DFT results

Q: What does r²SCAN give for Mn6AlSi (P4/mmm)?
A: The reflectance at a wavelength of 450 nm is 50 %, the reflectance at a wavelength of 550 nm is 53 %, the reflectance at a wavelength of 633 nm is 53 % and the reflectance at a wavelength of 650 nm is 53 %.